Simulation summary

The band of the Ga-Cl stretch of Cl bonded to Ga (3 modes per cell) on GaN(0001), with three Cl for every four top Ga atoms (1.0 nm² cell) was studied in rev-vdW-DF2 (remark: the slab has an unscreened polarization field), where its mean length of the stretching bonds equals 2.187 Å.
gaseous SiHCl2 (name: dichlorosilyl radical) was studied in binary-encounter-Bethe (BEB) theory on G0W0 levels//ωB97X-D3(BJ) (remark: not checked against measurements), where its electron-impact ionization rate coefficient (Maxwellian electrons, kT = 2 eV) equals 2.5e-16 m³/s, its electron-impact ionization rate coefficient (Maxwellian electrons, kT = 3 eV) equals 2.2e-15 m³/s, its electron-impact ionization rate coefficient (Maxwellian electrons, kT = 5 eV) equals 1.5e-14 m³/s and its electron-impact ionization rate coefficient (Maxwellian electrons, kT = 10 eV) equals 7.6e-14 m³/s.
Within HSE06 on r2SCAN+rVV10 geometries, R3m γ-InSe with 3.12% Br_Se (Br concentration 5.3×10²⁰ cm⁻³) (bulk layered crystal, periodic array of neutral dopants, site beside 3 In (in its layer's upper half, along z), at the undoped r2SCAN+rVV10 lattice, site symmetry 3m, no spin-orbit coupling) (remark: this method missed its lab check; another form is close in energy, and other methods may prefer it; the sampled k-points may miss some valleys) is found to have a rise of the absorption edge (undoped host with as many electrons in jellium) of 0.901 eV, an optical effective mass (undoped host with as many electrons in jellium) of 0.328 m_e and a unscreened plasma energy (undoped host with as many electrons in jellium) of 1.49 eV.
Within HISS, a magnesium dopant on an aluminum site in theta-aluminium oxide (on the Al site with 6 O neighbours at a mean 1.93 Å, net spin 2 μB at charge +1 and 1 μB at charge 0) (remark: such values missed their lab check) is found to have a vertical emission energy if radiative (electron capture at charge +1) of 5.42 eV and a vertical photoionization energy (hole release from charge +1) of 2.42 eV.
Si-N cleavage by F⁻(aq) + NH₄⁺(aq) in Si(NHSiH₃)F₂-NHSiH₃ (SiN cluster model) (3 further explicit waters, etchant at 1 mol/L, its parts already together, associative path) was studied in ωB97M-V/C-PCM//B3LYP-D4 (remark: this method missed its lab check), where its Gibbs energy of the third intermediate relative to the separated reactants (adduct, 25 °C) equals 22.5 kJ/mol, its Gibbs energy of the fourth transition state relative to the separated reactants (Si-N breaks, 25 °C) equals 33.5 kJ/mol and its Gibbs energy of the product complex relative to the separated reactants (25 °C) equals -39.6 kJ/mol.
a single Si vacancy in the near-interface region of Al₂O₃ on (001)-oriented Si (8.6 Å into the Si from interface 2, the lower (001) face of Si against Al2O3, at a site bonded to 4 Si, Fermi level at the VBM of Si, against Si) was studied in r2SCAN (remark: one site in one model; not checked against measurements), where its formation energy (charge +1) equals 3.99 eV and its formation energy (charge -1) equals 4.52 eV.
Within r2SCAN, a nitrogen dopant on an oxygen site next to a germanium dopant on an indium site in bixbyite indium sesquioxide in Ia3̄, no. 206 (charge +3, C1 symmetry, local vibrational mode: the 2nd highest of 2, mainly a stretch of Ge-N) (remark: its lab check passed, but had no case like this) is found to have a harmonic wavenumber of 685 cm-1 and a harmonic wavenumber (¹⁵N in place of ¹⁴N at the defect's N) of 667 cm-1.
The nearest metal to an H on metal at an O vacancy holding one H (charge -1; with two electrons trapped on metals) in amorphous InGaZnO4 (cooled at 270 K/ps) was studied in HSE06 ΔSCF on r2SCAN geometries (remark: not checked against measurements; a learned potential made the glass; without the cell's charged background, about 0.2 eV higher per unit of positive charge; most sites may ionize in a larger cell; some sites aren't minima in HSE06; some sites include a lasting rearrangement of the glass; most sites are probably less stable than at charge +1), where its core-level Ga 2p binding-energy shift (relative to its element's mean in the defect-free film, mean over 14 sites where that is Ga) equals -0.19 eV, its core-level Ga 2p binding-energy shift (relative to its element's mean in the defect-free film, lowest of 14 sites where that is Ga) equals -0.81 eV, its core-level Ga 2p binding-energy shift (relative to its element's mean in the defect-free film, highest of 14 sites where that is Ga) equals 0.12 eV and its core-level Ga 2p binding-energy shift (relative to its element's mean in the defect-free film, mean over the 4 sites where it's bonded to 4 O and 1 H) equals -0.14 eV.
Hf on Al's site next to Sc on Al's site in wurtzite AlN in P63mc (charge -1, spin 1, about Cs symmetry, nucleus: Al with 4 N at 1.87 to 1.92 Å, 4.63 Å from the atom with the most spin) was studied in PBEsol on HSE06 geometries (remark: the sign means little, as η is near 1), where its quadrupole coupling eQVzz/h of ²⁷Al equals -1.71 MHz.
the first transition state in the aqueous oxidation of the Si-H bond of SiH(GeH3)(OH)-H (a cluster model of SiGe) by HO2⁻ (3 further explicit waters, etchant at 1 mol/L, multistep oxidation; at this point: Si-O forms) was studied in ωB97M-V/SMD//B3LYP-D4, where its Si-H Wiberg bond order (bond to the leaving group) equals 0.86, its intrinsic atomic orbital charge on the central Si equals 0.90 e, its intrinsic atomic orbital charge on the leaving H equals -0.22 e and its Si-O Wiberg bond order (forming bond) equals 0.15.
the TiN/o-Hf₀.₅Zr₀.₅O₂/TiN stack in short circuit ((001)-oriented Pca2_1 film, Ti-terminated (111) electrodes) (8 cation planes thick, ordered alloy, rock-salt TiN strained to fit the film, abrupt single-domain model, polarization counted from cubic fluorite, with Ti in place of all the outermost cations at its top interface, at the bottom electrode) was studied in PBEsol on r2SCAN+rVV10 geometries (remark: the same calculation in r2SCAN+rVV10 missed its lab check; sensitive to spin; electrons in the film probably pin an interface's barrier; includes any change in the interface's bonding), where its change in the electron barrier on polarization switching (pointing away from the electrode minus toward it) equals 0.41 eV.
Within LAK on r2SCAN geometries, an O atom (bonded to 4 Ga at 1.94 to 2.15 Å) in indium gallium oxide (amorphous, 1 In per 5 Ga) (defect-free, quenched sample 7) (remark: such values missed their lab check; a learned potential made the glass) is found to have a quadrupole coupling C_Q of ¹⁷O of -2.37 MHz.